{"compound": "low-density amorphous InGaZnO4 (5.53 g/cm³)", "system": "O atom (bonded to 2 In and 2 Ga; to 1 In and 2 Ga without the defect; 2.83 Å from the defect) at interstitial H (charge -1; as a hydroxyl; nearest metals Ga at 2.4 Å, Ga at 2.5 Å, Zn at 2.5 Å, Zn at 2.7 Å and In at 2.9 Å)", "method": "LAK on r2SCAN geometries", "remark": "such values missed their lab check; a learned potential made the glass; metals trap two of the electrons, and in HSE06 such forms are almost never as stable as charge +1; includes a lasting rearrangement of the glass; the sign means little, as η is near 1", "nuclear quadrupole coupling constant C_Q of ¹⁷O [MHz]": 2.38}